First-principles data

formula, space group, experimental value, functional, formation energy [eV per atom]
NaSrAlTeO6, F-43m, -, r2SCAN, -2.28
NaPt intermetallic, P-6m2, -, PBE, -0.18
YCuTe2, P3m1, -, r2SCAN, -1.06
ZrVAs, P-62m, -, r2SCAN, -0.94
Zr3Rh4Cd2, I4/mmm, -, r2SCAN+rVV10, -0.66
CrB-type VB, -, "formation enthalpy = -33.1 kcal/mol, or -0.718 eV/atom (298 K)", PBE, -0.86
potassium gold aluminum phosphide KAuAlP, P3m1, -, r2SCAN, -0.35
sodium aluminum fluoride NaAlF4, Cmcm, -, r2SCAN, -3.60